Sr3Co2Au6Sn3 in C2/m, No. 12; PBE; largest on-site spin moment: 1.420 Bohr magnetons
K3Ca2VO6 in Fddd; PBE+U; largest on-site spin moment: 0.000 Bohr magnetons
Ba3IrMn2O9 in R3m, No. 160, -4.5% biaxial strain in the (0001) plane; PBE; largest on-site spin moment: 2.446 Bohr magnetons
CsRbMnH6 in F-43m, No. 216, on the lattice of CsKMnH6; HSE06; largest on-site spin moment: 2.400 Bohr magnetons
Cs6CoZnCl10 in I-42m, No. 121, -2.4% uniaxial strain along [110]; TPSS; largest on-site spin moment: 2.398 Bohr magnetons
Pb2TiTaO6 in P4/mmm, No. 123, +0.5% uniaxial strain along [100]; TPSS (remark: doubtful); largest on-site spin moment: 0.440 Bohr magnetons
Y4Ni3O10 in I4/mmm; PBE+U; largest on-site spin moment: 1.490 Bohr magnetons
V4Al6O15 in P1, No. 1; PBE+U; largest on-site spin moment: 1.880 Bohr magnetons
HfVO4 in I-4m2, No. 119, spins ferromagnetic; RPBE; largest on-site spin moment: 0.970 Bohr magnetons
Ag3Co3MnO8 in R-3m; PBE+U; largest on-site spin moment: 3.160 Bohr magnetons
Li2CuFeF7 in Imma, No. 74; PBE+U; largest on-site spin moment: 4.410 Bohr magnetons
ScAu2FeO4 in C2/m, No. 12; vdW-DF-cx; largest on-site spin moment: 3.841 Bohr magnetons
Ti3VO8 in Cm, No. 8, +1% biaxial strain in the (001) plane; PBE; largest on-site spin moment: 0.702 Bohr magnetons; energy difference ΔE with respect to the unstrained lattice: 1.800 meV/atom; mean biaxial stress (tension positive): 2.505 GPa
La8Ni3MnO17 in C2, No. 5; r²SCAN; largest on-site spin moment: 3.060 Bohr magnetons
NiV3O6F2 in Amm2, No. 38; r²SCAN; largest on-site spin moment: 1.640 Bohr magnetons
HfTi2VO8 in Cm, No. 8, +1.5% biaxial strain in the (001) plane; PBE+U; largest on-site spin moment: 1.054 Bohr magnetons
Na4RuIrO6 in C2, No. 5, at 2 GPa; PBE; largest on-site spin moment: 1.508 Bohr magnetons
BaLa2CoO5 in P4/mbm, No. 127; PBE+U; largest on-site spin moment: 2.610 Bohr magnetons
Cs2MnAs2 in Cmcm, No. 63; PBE; largest on-site spin moment: 3.250 Bohr magnetons
CrS2O6 in P21/c; r²SCAN; largest on-site spin moment: 2.760 Bohr magnetons
CuZn5O6 in P3m1, No. 156; WC; largest on-site spin moment: 0.001 Bohr magnetons
RuBiO3 in R-3, No. 148; HSE06; largest on-site spin moment: 0.681 Bohr magnetons
La2FeAlO6 in P4/mmm, No. 123, at 20 GPa; PBEsol (remark: doubtful); largest on-site spin moment: 1.931 Bohr magnetons
HfWTi2O8 in Cmmm, No. 65, -3% uniaxial strain along [100]; HSEsol; largest on-site spin moment: 0.553 Bohr magnetons